{"compound": "orthorhombic Y4PoTe5", "space_group": "Pmc21, #26", "method": "DFT-HSE06", "calculated direct band gap [eV]": 0.55}